Calculated properties

MgZnScAlS5 (P3m1); optB86b-vdW; mass density: 2.92 g/cm^3; energy above the convex hull of competing phases: 53 meV per atom
orthorhombic Ti3B2 (Cmmm, no. 65); DFT (r2SCAN); mass density: 4.37 g/cm^3; energy above the convex hull of competing phases: 112 meV per atom; E_coh: 5.89 eV/atom; D(E_F): 0.42 per eV per atom